First-principles data

formula & space group & case & functional & result & observed \\
\hline
Kr (krypton) & Fm$\bar{3}$m & - & rVV10 & theoretical bandgap 6.76 eV & Kr (solid, Fm-3m): band gap = 11.6 eV (single crystal) \\
C$_{7}$H$_{3}$ClN$_{2}$O$_{2}$ & P$\bar{1}$ & under an applied pressure of 1.5 GPa & HSE06+D3(BJ) & theoretical direct band gap 3.733 eV & - \\
Hf$_{2}$ZrV$_{3}$N$_{6}$ & P$\bar{6}$2m & - & PET-OMat-S (machine-learned potential) & atomic volume 10.3 Å^3/atom & - \\
CdSnCl$_{6}$ & R$\bar{3}$ & - & SevenNet-0+D3(BJ) (machine-learned potential) & G$_{VRH}$ 15.42 GPa; VRH-averaged elastic modulus E 39.67 GPa; C$_{11}$ 47.37 GPa; C$_{12}$ 18.36 GPa; C$_{13}$ 22.26 GPa; C$_{33}$ 61.36 GPa & - \\